Computed values

A neutral vacancy on the gallium sublattice (site 2 of 3) in InGa3Al2Sb6 in C2, No. 5 (36-atom cell, μi = μi(pure element)) was studied in r2SCAN+D3(BJ), where its ΔEf equals 2.59 eV. Within vdW-DF2, a neutral vacancy on the rhodium sublattice (site 2 of 4) in Ca2ScRh7P3 in I-4m2, No. 119 (26-atom cell, μi = μi(pure element)) (remark: doubtful: it includes the strain energy of another functional's geometry) is found to have a ΔEf of 0.80 eV. Within r2SCAN+D3(BJ), a neutral Ga interstitial in Ga4TeSe3 in P21/m (32-atom cell, from the pure elements) is found to have a ΔEf of 1.81 eV. Within MACE-MPA-0 (machine-learned potential), neutral hydrogen in an interstitial position in In2NP in P3m1, No. 156 (36-atom cell, μi = μi(pure element)) is found to have a ΔEf of -0.48 eV. A neutral vacancy on the bromine sublattice (site 1 of 2) in NaSr2InBr6 in R3, No. 146 (30-atom cell, μi = μi(pure element)) was studied in LDA (remark: doubtful: it relaxed to a cell whose proportions differ from the given one's by over 8%), where its ΔEf equals 4.59 eV. Within PBEsol, a neutral Cr vacancy (site 1 of 2) in Cr2MoVO6 in R3 (40-atom cell, from the pure elements) is found to have a ΔEf of 1.00 eV. Neutral tantalum on the niobium site in Ta3Nb2N5 in P-6m2, No. 187 (40-atom cell, μi = μi(pure element)) was studied in PBEsol, where its ΔEf equals -0.02 eV. Within HSE06, a neutral vacancy on the germanium sublattice in LaFeRuGe2 in I-4m2, No. 119 (25-atom cell, μi = μi(pure element)) (remark: doubtful: it includes the strain energy of another functional's geometry) is found to have a ΔEf of -2.50 eV.